Computed values

Calculations on a 4-atom Sn cluster on bare Si(100), with buckled dimers (p(2×2)) (lowest form found, unreacted with the surface) with PBEsol (remark: the same calculation in r2SCAN+rVV10 missed its lab check; the flat form isn't level) yield an energy to split into adsorbed clusters of 2 and 2 atoms of 0.18 eV.
With HSE06+D3(BJ)//r2SCAN+rVV10, we obtain for a 4-atom Mn cluster on monolayer WS2 (lowest form found, unreacted with the surface) (remark: the same calculation in r2SCAN+rVV10 missed its lab check; rests on an intact structure that is metastable against reacting with the surface) an energy to split into adsorbed clusters of 2 and 2 atoms of 1.63 eV.
Calculations on Ir_4 cluster supported on a WSe₂ monolayer (lowest form found, unreacted with the surface) with HSE06+D3(BJ)//r2SCAN+rVV10 (remark: the same calculation in r2SCAN+rVV10 missed its lab check; rests on an intact structure that is metastable against reacting with the surface) yield an energy to split into adsorbed clusters of 2 and 2 atoms of 3.44 eV.
Calculations on a 4-atom Cu cluster on bare bixbyite In2O3(111) (lowest form found, unreacted with the surface) with HSE06+D3(BJ)//r2SCAN+rVV10 (remark: the same calculation in r2SCAN+rVV10 missed its lab check; rests on an intact structure that is metastable against reacting with the surface) yield an energy to split into adsorbed clusters of 2 and 2 atoms of 0.94 eV.